When SnScCsO4 (C2/m) is calculated with DFT-r2SCAN, the formation energy is -2.51 eV/atom.